HSE06-D3(BJ)//r2SCAN+rVV10 with a ωB97M-V cluster correction run on dried amorphous SiO2, with strained, exposed Si and 1.4 free OH per nm², reaction O-H* + Si2Cl6 → O-Si(SiCl3)Cl2* + HCl (first ligand exchange; SiCl3 = trichlorosilyl), simulation box cross-sectional area: 1.45 nm2 (remark: not checked against measurements; includes a rearrangement after desorption; one patch of a glass that a learned potential made) finished: desorption energy of the gaseous byproduct = -0.25 eV